Simulation summary

Calculations on a Ga atom (bonded to 4 O; to 5 O without the defect; 1.98 Å from the defect) at an O vacancy (charge +2; the missing O was bonded to 1 In, 1 Ga and 2 Zn; nearest metals Ga at 2.0 Å, Zn at 2.1 Å, Zn at 2.6 Å, In at 2.7 Å and Zn at 3.2 Å) in amorphous mixed oxide of indium, gallium and zinc in the atomic proportions 1:1:4 with HSE06 on r2SCAN geometries (remark: such values missed their lab check; a learned potential made the glass; includes a lasting rearrangement of the glass) yield a NQCC C_Q for Ga-71 of 19.5 MHz.
With rev-vdW-DF2//r2SCAN+rVV10, we obtain for the reaction I(g) → I(surface) on I-adsorbed Cu(110) (θ = 8.4 I/nm², initially adsorbate-free surface) (cell area 0.72 nm²) (remark: r2SCAN+rVV10 missed its lab check; a rebuilt layer, which a real surface needn't reach) an integral reaction energy at this coverage, averaged from zero coverage of -2.57 eV.
With r2SCAN with a full core hole, we obtain for an O atom (of a hydroxyl; neighbours In at 2.06 Å (which has 4 O), In at 2.30 Å (5 O); H at 0.968 Å; 0.97 Å from the defect) at interstitial H (charge +1; as a hydroxyl; nearest metals In at 2.6 Å, In at 2.6 Å, Zn at 3.7 Å, Zn at 3.7 Å and Zn at 3.8 Å) in amorphous InGaZnO4 of low density (4.75 g/cm³) (1 eV broadening, energy scale calibrated to ZnO's measured peak) (remark: such values missed their lab check; a learned potential made the glass) a leading-edge position of the O K-edge XAS at σ_abs = 0.25 Mb of 532.27 eV, a normalized first moment of the O K-edge XAS spectrum over 528–548 eV of 539.20 eV, an O K-edge XANES peak energy (peak 1 of 3) of 535.3 eV, an energy position of oxygen K-edge XANES peak 2 of 3 of 539.9 eV and a position of the 3rd of 3 oxygen K-edge X-ray absorption peaks of 547.1 eV.
Calculations on a Zn atom (bonded to 4 O; 3.91 Å from the defect) at interstitial H (charge +1; as a hydroxyl; nearest metals Zn at 2.4 Å, Zn at 2.6 Å, Zn at 2.6 Å, Zn at 2.6 Å and Zn at 2.7 Å) in a-In-Zn-O (cation ratio In:Zn = 1:2) with DFT (r2SCAN) (remark: not checked against measurements; a learned potential made the glass; the structure isn't a minimum in HSE06; without the cell's charged background, about 0.2 eV higher per unit of positive charge; with the core hole its sign may differ) yield an initial-state Zn 1s core-level shift (CLS) from the mean Zn binding energy in the defect-free film of 0.11 eV and an initial-state ΔBE(Zn 1s) vs. the same atom without the defect of -0.19 eV.
With DFT (r2SCAN), we obtain for GaAs (space group F-43m) (in compression along [110], other stresses relaxed) (remark: past the first instability in r2SCAN) an E_strain at 16% compressive strain of 301.4 meV per atom, an E_strain at 16.6% compressive strain of 327.4 meV per atom and an E_strain at 18% compressive strain of 383.3 meV per atom.
Calculations on gaseous WCl2(NH2) (name: amidodichlorotungsten) with binary-encounter-Bethe (BEB) theory on Hartree-Fock orbitals with an ωB97M-V threshold (remark: not checked against measurements; Hartree-Fock's electronic state may differ from DFT's) yield a total EI cross section (10 eV) of 0.185 Å², a total EI cross section (12 eV) of 0.541 Å², a total EI cross section (15 eV) of 2.10 Å², a total EI cross section (20 eV) of 5.35 Å², a total EI cross section (30 eV) of 9.55 Å² and a total EI cross section (50 eV) of 12.8 Å².
With ωB97X-D3(BJ), we obtain for gaseous Nb(N(CH3)2)Cl4 a permanent electric dipole moment (μ) of 5.14 D.
With ωB97M-V//ωB97X-D3(BJ), we obtain for the OsI3⁺ + I dissociation pathway of isolated OsI4⁺ (remark: not checked against measurements; the ion may have a lower form) a ΔE of dissociation at 0 K of 1.80 eV.